First-principles data

Formula	Case	Method	Remark	Result
surface reaction CH₃CHCHC_ads → CH₂CHCHC_ads + H_ads on NiAl(110), Al/Ni termination	-	optB88-vdW//rev-vdW-DF2	the same calculation in rev-vdW-DF2 missed its lab check	activation barrier relative to the adsorbed reactant 0.90 eV
the reaction RhCl* → Rh* + Cl* on Si-terminated MnP-type RhSi(011) (axes b < a < c)	-	r2SCAN+rVV10//rev-vdW-DF2	the same calculation in rev-vdW-DF2 missed its lab check	activation barrier relative to the adsorbed reactant 0.34 eV
decomposition of adsorbed Si(CH₃)₂(OC(CH₃)(CHC(CH₃)(O))) to adsorbed acetylacetonate and adsorbed Si(CH₃)₂ on Ni(111)	acac: acetylacetonate	RPBE//rev-vdW-DF2	-	activation barrier relative to the adsorbed reactant 0.62 eV
the reaction Al(C2H5)F* → Al(C2H5)* + F* on Al-terminated γ-TiAl(110)	-	r2SCAN+rVV10//rev-vdW-DF2	the same calculation in rev-vdW-DF2 missed its lab check; the slab's lower magnetic state isn't used	activation barrier relative to the adsorbed reactant 0.52 eV
dissociation of adsorbed CH₃CH₂OH into adsorbed CH₃CHOH and H on Ir(111)	-	optB88-vdW//rev-vdW-DF2	the same calculation in rev-vdW-DF2 missed its lab check	activation barrier relative to the adsorbed reactant 0.75 eV; E_TS − E(gas-phase reactant) -0.08 eV
reaction chd* → cyclo[CH2CHCHCHCHCH]* + H* on N/Ti-terminated TiN(100)	chd: 1,3-cyclohexadiene	optB88-vdW//rev-vdW-DF2	the same calculation in rev-vdW-DF2 missed its lab check	activation barrier relative to the adsorbed reactant 1.11 eV; E_TS − E(gas-phase reactant) 0.18 eV
H loss from adsorbed SiH₄ to give SiH₃* and H* on the Ni/Si termination of NiSi(111) in the presence of preadsorbed Si (2.6 atoms nm⁻²)	1.16 nm² cell	RPBE//rev-vdW-DF2	the reactant is unbound in this method, so this means little	activation barrier relative to the adsorbed reactant 0.52 eV
reaction CH3O* → CH3* + O* on Si-terminated ZrSi2(021) (axes c < a < b)	-	optB88-vdW//rev-vdW-DF2	the same calculation in rev-vdW-DF2 missed its lab check	activation barrier relative to the adsorbed reactant 1.49 eV
splitting of BH₂OH* into co-products BH₂* and OH* on the (321) face of molybdenum	-	RPBE//rev-vdW-DF2	-	activation barrier relative to the adsorbed reactant 0.29 eV; E_TS − E(gas-phase reactant) -0.98 eV
the reaction C2H2* → 2 CH* on Si-terminated TaSi2(10-12)	-	rev-vdW-DF2	this method missed its lab check	activation barrier relative to the adsorbed reactant 0.76 eV; E_TS − E(gas-phase reactant) -1.87 eV
the reaction CH2OH* → CHOH* + H* on Ni-terminated δ-Ni2Si(100) (axes b < a < c)	-	RPBE//rev-vdW-DF2	-	activation barrier relative to the adsorbed reactant 0.51 eV
the reaction CH2C(O)N* → CH2CN* + O* on Cu(111)	-	RPBE//rev-vdW-DF2	-	activation barrier relative to the adsorbed reactant 0.93 eV
the reaction Al(CH3CH(CH2)CH3)(Cp)* → Al(Cp)* + CH3CH(CH2)CH3* on Al/Co-terminated CoAl(110)	-	RPBE//rev-vdW-DF2	the program warned about an electronic state; a much lower path may exist	activation barrier relative to the adsorbed reactant 1.24 eV
reaction Al(hfac)(CH3)2* → Al(hfac)(CH3)* + CH3* on Ru(0001)	hfac: hexafluoroacetylacetonate	rev-vdW-DF2	this method missed its lab check	activation barrier relative to the adsorbed reactant 0.09 eV; E_TS − E(gas-phase reactant) -2.66 eV
surface reaction CH₃CHCH_ads → CH₂CHCH_ads + H_ads on IrAl(110), Al/Ir termination	-	r2SCAN+rVV10//rev-vdW-DF2	the same calculation in rev-vdW-DF2 missed its lab check	activation barrier relative to the adsorbed reactant 0.98 eV
bond cleavage in MoO₂(NH)Cl* yielding MoO₂NCl* and H* on the Mo/N-terminated (001) facet of β-phase Mo₂N	-	optB88-vdW//rev-vdW-DF2	the same calculation in rev-vdW-DF2 missed its lab check; the program warned about an electronic state	activation barrier relative to the adsorbed reactant 1.41 eV